First-principles data

[HSE06 on r2SCAN geometries] cubic elemental silicon (Fd-3m, cubic), 90° Shockley partial dislocation with an Cl interstitial, Burgers vector 1/6⟨112⟩, line along ⟨110⟩, glide plane (111), core structure: glide set, with the double-period reconstruction, one defect per 15.4 Å of line (remark: the same calculation in r2SCAN missed its lab check): defect–dislocation binding energy at EF = EV + 0.09 eV, positive for attraction = 1.75 eV, defect–dislocation binding energy at EF = EV + 0.97 eV, positive for attraction = 1.96 eV